Simulation summary

orthorhombic BiAgK₂ (#63) was studied in r2SCAN meta-GGA, where its density ρ equals 4.58 g/cm3, its decomposition energy (negative if stable) equals -25 meV atom⁻¹ and its cohesion energy equals 2.14 eV/atom.